DFT results

compound & case & method & remark & segregation energy from the sixth atomic layer to the fourth atomic layer (negative if favourable) [eV] & segregation energy from the sixth atomic layer to the top atomic layer, with that site's H gone to the gas as ½ H2 (negative if favourable) [eV] \\
\hline
Ge(110) surface with H termination & neutral S atom on Ge's site, periodic surface cell, 1.36 nm² & r²SCAN+rVV10 & this method missed its lab check & 0.00 & -1.21 \\